PbSnO2 in P4mm, sheet, 4 layers
functional: rev-vdW-DF2
mean distance to the nearest neighbour: 2.273 Å
height between the outermost atoms: 17.50 Å
mean spacing of the layers: 5.037 Å

AuLuGe in P63mc, (11-20) face, 6.5 Å thin film
functional: LDA
mean distance to the nearest neighbour: 2.714 Å
distance between the film's outermost nuclei: 4.887 Å
shortest distance between two atoms: 2.572 Å

CrPtSb2, film, in (10-10) orientation,, ≈7 Å thick, Sb → Bi substitution at the outermost Sb sites
functional: PBEsol
mean distance to the nearest neighbour: 2.699 Å
height between the outermost atoms: 6.109 Å
distance from a replaced site to the nearest atom of the rest of the film: 2.784 Å

Zr2Rh in I4/mcm, (101) surface, 8.4 Å film
functional: r²SCAN
mean distance to the nearest neighbour: 2.657 Å
distance between the film's outermost nuclei: 6.941 Å
shortest distance between two atoms: 2.608 Å

FeSi-type OsSi in P213, (001) face, 7.1 Å thin film
functional: PBEsol
mean distance to the nearest neighbour: 2.388 Å
distance between the film's outermost nuclei: 5.514 Å
shortest distance between two atoms: 2.340 Å

TiTaC2 in R-3m, (10-10) surface, 4.5 Å film
functional: PBEsol
mean distance to the nearest neighbour: 2.030 Å
distance between the film's outermost nuclei: 3.402 Å
shortest distance between two atoms: 2.000 Å

Te2Se in C2, (100) face, 10.8 Å thin film
functional: PBEsol
mean distance to the nearest neighbour: 2.646 Å
distance between the film's outermost nuclei: 9.191 Å
shortest distance between two atoms: 2.590 Å

β-quartz GeO2
functional: PBEsol
remark: doubtful
mean distance to the nearest neighbour: 1.736 Å
lattice constant c: 5.897 Å
mean distance from Ge to its 4 nearest neighbours: 1.736 Å

AlCuCo in P3m1, (11-20) face, 6.7 Å thin film
functional: PBE
mean distance to the nearest neighbour: 2.428 Å
distance between the film's outermost nuclei: 5.691 Å
shortest distance between two atoms: 2.317 Å

D019 Co3Mo, (10-10) face, 13.3 Å thin film
functional: PBE
mean distance to the nearest neighbour: 2.467 Å
distance between the film's outermost nuclei: 11.55 Å
shortest distance between two atoms: 2.427 Å

ZrSiO4 in I-4m2, (100) face, 3.7 Å thin film
functional: PBEsol
mean distance to the nearest neighbour: 1.764 Å
distance between the film's outermost nuclei: 2.601 Å
shortest distance between two atoms: 1.672 Å

GeC5Si2 in Cm, (010) face, 4.5 Å thin film
functional: r²SCAN
mean distance to the nearest neighbour: 1.644 Å
distance between the film's outermost nuclei: 3.145 Å
shortest distance between two atoms: 1.419 Å

GaTe in R3m, two-dimensional structure, 3-layer stack
functional: PBE+D3(BJ)
mean distance to the nearest neighbour: 2.564 Å
height between the outermost atoms: 21.59 Å
mean spacing of the layers: 8.291 Å

FeAs2 in Pnnm, (100) surface, 15.8 Å film
functional: PBEsol
remark: doubtful
mean distance to the nearest neighbour: 2.305 Å
distance between the film's outermost nuclei: 15.07 Å
shortest distance between two atoms: 2.245 Å

TiSi in Cmmm, (010) surface, 10.3 Å film
functional: PBEsol
mean distance to the nearest neighbour: 2.618 Å
distance between the film's outermost nuclei: 8.343 Å
shortest distance between two atoms: 2.617 Å

In2TeSe in R3m, sheet, 1 layer
functional: PBE+D3(BJ)
mean distance to the nearest neighbour: 2.753 Å
height between the outermost atoms: 5.493 Å
lattice constant a: 4.167 Å

ordered MnSi0.5Ge0.5 in P21, (001) face, 4.6 Å thin film
functional: PBE
mean distance to the nearest neighbour: 2.409 Å
distance between the film's outermost nuclei: 3.332 Å
shortest distance between two atoms: 2.362 Å

ordered BiBr0.5Cl2.5, two-dimensional structure
functional: r²SCAN
mean distance to the nearest neighbour: 2.746 Å
height between the outermost atoms: 3.259 Å
lattice constant a: 6.995 Å
lattice constant b: 12.35 Å
mean distance from Br to its 2 nearest neighbours: 2.876 Å
mean distance from Cl to its 2 nearest neighbours: 2.736 Å

SnNbTa2Te4Se4, two-dimensional structure
functional: PBE
mean distance to the nearest neighbour: 2.702 Å
height between the outermost atoms: 3.784 Å
lattice constant a: 6.731 Å
lattice constant b: 13.63 Å
mean distance from Nb to its 6 nearest neighbours: 2.797 Å
mean distance from Sn to its 6 nearest neighbours: 3.005 Å

SnSSe in C2/m, two-dimensional structure, 2-layer stack
functional: PBE+D3(BJ)
mean distance to the nearest neighbour: 2.626 Å
height between the outermost atoms: 9.189 Å
mean spacing of the layers: 5.942 Å

VHfN2 in P-6m2, (11-20) face, 5.9 Å thin film
functional: PBEsol
mean distance to the nearest neighbour: 1.988 Å
distance between the film's outermost nuclei: 4.539 Å
shortest distance between two atoms: 1.883 Å

ordered PbSe0.5Te0.5 in P-1, (001) face, 7.3 Å thin film
functional: r²SCAN
mean distance to the nearest neighbour: 2.964 Å
distance between the film's outermost nuclei: 6.277 Å
shortest distance between two atoms: 2.912 Å

AlSc2N3 in C2/c, (010) face, 13.9 Å thin film
functional: PBEsol
mean distance to the nearest neighbour: 2.070 Å
distance between the film's outermost nuclei: 12.38 Å
shortest distance between two atoms: 1.951 Å

Ga2AlAs2Sb in I-4m2, (100) surface, 6.3 Å film
functional: PBE
mean distance to the nearest neighbour: 2.525 Å
distance between the film's outermost nuclei: 4.907 Å
shortest distance between two atoms: 2.477 Å